Compound & Space group & System & Functional & Result & expt. \\
\hline
In2Bi & P63/mmc & (11-20) surface, 11.0 Å film & GGA-PBE & work function Φ 3.98 eV & - \\
titanium(III) nitride(001) & - & film 16.8 angstroms in thickness & r2SCAN meta-GGA & work function Φ 2.75 eV & TiN (Fm-3m): work function = 4.5 eV \\
Ga$_{4}$Al$_{2}$As$_{3}$P$_{3}$ & No. 1 & - & GGA-PBEsol & calculated energy gap 1.23 eV & - \\
Zn$_{3}$S$_{2}$Se & No. 156 & - & GGA-PBEsol & cell length a 3.851 Å; c lattice constant 9.441 Å; crystal density 4.647 g/cm^3; ⟨d$_{NN}$⟩ 2.335 Å; shortest interatomic distance 2.312 Å & - \\